| formula | method | ideal work of separation [J m⁻²] | minimum interfacial distance [Å] | interface dipole [eV] |
|---|---|---|---|---|
| TeO$_2$(101)/RbSmSe$_2$(10$\bar{1}$4) stack | r²SCAN+rVV10 | 0.626 | 2.40 | 0.255 |